DFT results

Within r²SCAN, layered perovskite strontium pyroniobate (space group Cmc2_1, no. 36) ((001) plane strained biaxially by -3%) is found to have a calculated band-gap energy of 3.45 eV. In experiments on unstrained Sr2Nb2O7 (layered perovskite, Cmc21), the band gap is 3.9 eV.